DFT results

When Ga_Ag in chalcopyrite AgGaSe2 is calculated with r²SCAN with HSE06 band edges (remark: further charges may be stable), the photoluminescence linewidth at room temperature for recombination of a valence-band hole with the defect in charge state +1 is 0.35 eV.
We ran r²SCAN with HSE06 band edges on V_Zn in monoclinic SrZn2(AsO4)2 [P21/c] (4e Wyckoff site, (x, y, z) = (0.43, 0.07, 0.72)) (remark: further charges may be stable) and found that its emission FWHM at room temperature for electron capture in charge state -1 is 0.75 eV.
When Zr_Mg in B1 MgO is calculated with r²SCAN with HSE06 band edges, the photoluminescence linewidth at room temperature for recombination of a valence-band hole with the defect in charge state +1 is 0.79 eV.
We ran r²SCAN with HSE06 band edges on V_Al in monoclinic Ca11Al14O32 [C2] (position 2a, x/a = 0, y/b = 0.74, z/c = 0) (remark: further charges may be stable) and found that its emission FWHM at room temperature for electron capture in charge state 0 is 0.65 eV.